Computed values

We ran ωB97M-V//r2SCAN+rVV10 on SiHMe3 adsorbed on Si(100)-(2×1), with one F on each dimer atom (coverage 0.85 per nm², reacted: split into SiC3H9F (with F from the surface, unbound) and H (on Si), 1 Si-H bond opened) (remark: not checked against measurements; other products may be lower) and found that its energy change on reactive adsorption of the gas-phase molecule (negative if exothermic) is -1.17 eV.
We ran scalar-relativistic ωB97M-V on the B–Zn pair (neutral atoms, isolated) (lowest electronic state found, spin-unrestricted) (remark: unlike r2SCAN's) and found that its net number of unpaired electrons at 1.5 Å is 1 and its net number of unpaired electrons at 1.6 Å is 1.